Simulation summary

With r2SCAN meta-GGA, we obtain for HfPdGa2 (Cmcm) a partial DOS of Hf 5d states at EF per eV and Hf atom of 0.87, a partial DOS of Pd 4d states at EF per eV and Pd atom of 0.28, a partial DOS of Ga 4s states at EF per eV and Ga atom of 0.042 and a partial DOS of Ga 4p states at EF per eV and Ga atom of 0.19. With r2SCAN meta-GGA, we obtain for GaY₈As₃Se₄ (R3̄m) a partial DOS of Y 4d states at EF per eV and Y atom of 0.39, a partial DOS of Ga 4s states at EF per eV and Ga atom of 0.002, a partial DOS of Ga 4p states at EF per eV and Ga atom of 0.27, a partial DOS of As 4s states at EF per eV and As atom of 0.002, a partial DOS of As 4p states at EF per eV and As atom of 0.060 and a partial DOS of Se 4p states at EF per eV and Se atom of 0.058. Calculations on Y₈C₄O₃ (C2/m) with r2SCAN meta-GGA yield a partial DOS of Y 4d states at EF per eV and Y atom of 0.24, a partial DOS of C 2p states at EF per eV and C atom of 0.16 and a partial DOS of O 2p states at EF per eV and O atom of 0.009. Calculations on RuSnSr₄O₈ (P4/mmm) with r2SCAN meta-GGA yield a partial DOS of Sr 4d states at EF per eV and Sr atom of 0.027, a partial DOS of Sn 5s states at EF per eV and Sn atom of 0.00, a partial DOS of Sn 5p states at EF per eV and Sn atom of 0.00, a partial DOS of Ru 4d states at EF per eV and Ru atom of 1.63 and a partial DOS of O 2p states at EF per eV and O atom of 0.093.